Crystal; Symmetry; Functional; Result; observed
SrBiIn2O6; R3; r²SCAN; "dE_g/dP 2.8 meV/GPa; calculated derivative of the band gap with respect to ln V -0.34 eV; calculated derivative of the smallest direct gap with respect to ln V -0.39 eV; relative change in magnetic moment per unit volumetric strain, (dM/M)/(dV/V) 0.22; bulk modulus 122 GPa"; -
CsCr5Se8; C2/m; r²SCAN; "dE_g/dP -31.2 meV/GPa; calculated derivative of the band gap with respect to ln V 1.59 eV; calculated derivative of the smallest direct gap with respect to ln V 0.65 eV; relative change in magnetic moment per unit volumetric strain, (dM/M)/(dV/V) 0.41; bulk modulus 51.1 GPa"; -
selenium disulphide (SeS2); P1; r2SCAN+rVV10; "dE_g/dP -113 meV/GPa; calculated derivative of the band gap with respect to ln V 1.15 eV; calculated derivative of the smallest direct gap with respect to ln V 0.41 eV; bulk modulus 10.2 GPa"; -
Rb2LiFeF6; Fm-3m; r2SCAN+U; "dE_g/dP -12.0 meV/GPa; calculated derivative of the band gap with respect to ln V 0.60 eV; calculated derivative of the smallest direct gap with respect to ln V 0.60 eV; relative change in magnetic moment per unit volumetric strain, (dM/M)/(dV/V) 0.00; bulk modulus 49.7 GPa"; -
rock-salt thallous bromide; Fm-3m; r2SCAN+rVV10; "dE_g/dP -178 meV/GPa; calculated derivative of the band gap with respect to ln V 3.92 eV; calculated derivative of the smallest direct gap with respect to ln V 3.92 eV; bulk modulus 22.0 GPa"; TlBr (Pm-3m): bulk modulus 22.4 GPa
C6H12FeN8O8; P-1; r2SCAN+rVV10; "dE_g/dP -52.8 meV/GPa; calculated derivative of the band gap with respect to ln V 0.90 eV; calculated derivative of the smallest direct gap with respect to ln V 0.78 eV; bulk modulus 17.1 GPa"; -
Ta3V(PO4)6; P1; r2SCAN+U; "dE_g/dP 0.5 meV/GPa; calculated derivative of the band gap with respect to ln V -0.04 eV; calculated derivative of the smallest direct gap with respect to ln V 0.01 eV; relative change in magnetic moment per unit volumetric strain, (dM/M)/(dV/V) -0.02; bulk modulus 70.8 GPa"; -
NiSc7Br12; R-3; r2SCAN+rVV10; "dE_g/dP -14.8 meV/GPa; calculated derivative of the band gap with respect to ln V 0.47 eV; calculated derivative of the smallest direct gap with respect to ln V -0.57 eV; relative change in magnetic moment per unit volumetric strain, (dM/M)/(dV/V) 0.02; bulk modulus 32.0 GPa"; -
HfGeCl6; P-31c; r2SCAN+rVV10; "dE_g/dP -135 meV/GPa; calculated derivative of the band gap with respect to ln V 2.02 eV; calculated derivative of the smallest direct gap with respect to ln V 1.43 eV; bulk modulus 15.0 GPa"; -
phosphorus(V) fluoride (PF5); P63/mmc; r2SCAN+rVV10; "dE_g/dP 73.8 meV/GPa; calculated derivative of the band gap with respect to ln V -1.10 eV; calculated derivative of the smallest direct gap with respect to ln V -1.10 eV; bulk modulus 15.0 GPa"; -
CrThSe3; Pnma; r²SCAN; "dE_g/dP -34.9 meV/GPa; calculated derivative of the band gap with respect to ln V 2.36 eV; calculated derivative of the smallest direct gap with respect to ln V 1.95 eV; relative change in magnetic moment per unit volumetric strain, (dM/M)/(dV/V) 0.13; bulk modulus 67.7 GPa"; -
K2CeBr2Cl4; C2/m; r2SCAN+rVV10; "dE_g/dP 11.7 meV/GPa; calculated derivative of the band gap with respect to ln V -0.16 eV; calculated derivative of the smallest direct gap with respect to ln V -0.17 eV; bulk modulus 13.5 GPa"; -
Sr2RhNbO6; R-3; r²SCAN; "dE_g/dP 16.4 meV/GPa; calculated derivative of the band gap with respect to ln V -3.00 eV; calculated derivative of the smallest direct gap with respect to ln V -3.13 eV; bulk modulus 183 GPa"; -
PtCr2O8; C2/m; r2SCAN+rVV10; "dE_g/dP -4.8 meV/GPa; calculated derivative of the band gap with respect to ln V 0.14 eV; calculated derivative of the smallest direct gap with respect to ln V 0.35 eV; bulk modulus 28.3 GPa"; -
CdBe4Te5; I-4m2; r2SCAN+rVV10; "dE_g/dP -44.6 meV/GPa; calculated derivative of the band gap with respect to ln V 2.52 eV; calculated derivative of the smallest direct gap with respect to ln V 2.52 eV; bulk modulus 56.6 GPa"; -
CaPdPt2O6; Cmmm; r²SCAN; "dE_g/dP 16.2 meV/GPa; calculated derivative of the band gap with respect to ln V -3.26 eV; calculated derivative of the smallest direct gap with respect to ln V -3.25 eV; bulk modulus 201 GPa"; -